Simulation summary

Calculations on Nb on Hf's site next to Sr on Hf's site in monoclinic HfO2 (space group P21/c) (charge -2, spin 1/2, about C1 symmetry, nucleus: O with 1 Nb at 2.04 Å and 2 Hf at 2.06 to 2.12 Å, 2.04 Å from the atom with the most spin) with HSE06 (remark: the sign means little, as η is near 1) yield a nuclear quadrupole coupling constant of ¹⁷O of 1.77 MHz and an asymmetry of the EFG tensor of 0.92.

Calculations on La on the Zr site next to Nb on the Zr site in m-ZrO₂ (charge -1, spin 1/2, about C1 symmetry, nucleus: O with 3 Zr at 2.08 to 2.35 Å, 1 Nb at 2.25 Å and 1 O at 2.39 Å, 2.25 Å from the atom with the most spin) with PBEsol on HSE06 geometries (remark: the sign means little, as η is near 1) yield a nuclear quadrupole coupling constant of ¹⁷O of -1.36 MHz.

Calculations on Co on the Hf site in Hf1 O4 Si1 (space group I4₁/amd, No. 141) (charge 0, spin 5/2, about Cs symmetry, nucleus: O with 1 Si at 1.63 Å, 1 Co at 2.08 Å and 1 Hf at 2.25 Å, 2.08 Å from the atom with the most spin, mean of 2 alike) with r²SCAN on HSE06 geometries yield a nuclear quadrupole coupling constant of ¹⁷O of -3.95 MHz and a local spin population from Voronoi analysis of 0.130 electrons.

With r²SCAN on HSE06 geometries, we obtain for N on the O site next to Cu in an interstitial position in sapphire (Al₂O₃) (charge +3, spin 3/2, about C1 symmetry, nucleus: O with 4 Al at 1.90 to 2.13 Å and 1 Cu at 1.92 Å, 2.74 Å from the atom with the most spin, mean of 2 alike) (remark: the sign means little, as η is near 1) a nuclear quadrupole coupling constant of ¹⁷O of -3.10 MHz.